Formula, Case, Theory, Remark, Arrhenius activation energy for reaction from the adsorbed state (400 °C) [eV], log10(k/s⁻¹) from the adsorbed state at 400 °C, log10 of the backward rate constant (s⁻¹) at 400 °C, log10 of the fraction of impinging molecules that react at 400 °C
a-SiO2 (4.1 OH/nm²), "reaction O-[C3H9Si]* + MoOF4 → O-MoOF3* + [C3H9Si]F at a full inhibitor layer of (dimethylamino)trimethylsilane (bound by SiMe3(NMe2) + H* → SiC3H9* + C2H7N; 2.8 per nm²), lateral cell area 1.45 nm², under 10 Pa of gas", transition-state theory on rev-vdW-DF2//r2SCAN+rVV10, not checked against measurements; an unconfirmed saddle; one patch of a glass that a learned potential made; the slab has a lower form; with estimated vibrations, 1.22, 2.1, 1.7, -11.9